Computed values

OH-terminated amorphous SiO2 (4.1 OH nm⁻²), reaction O-H* + Hf(NEtMe)4 → O-Hf(NEtMe)3* + HNEtMe (Hf(NEtMe)4 = tetrakis(ethylmethylamido)hafnium) at a full inhibitor layer of acetic acid (bound by AcOH + OH* → C2H3O2* + H2O; 3.4 per nm²), 1.45 nm² periodic slab, gas held at 10 Pa | transition-state theory on HSE06-D3(BJ)//r2SCAN+rVV10 (remark: not checked against measurements; from a constrained structure, not a true saddle; one patch of a glass that a learned potential made; the slab has a lower form; with estimated vibrations) | Arrhenius activation energy of the reaction from the adsorbed state (250 °C): 0.67 eV | log10 of the rate constant of the reaction from the adsorbed state in s⁻¹ (250 °C): 6.6 | log10 of the reverse rate constant in s⁻¹ (250 °C): 5.3 | log10 of the reaction probability per collision (250 °C): -9.9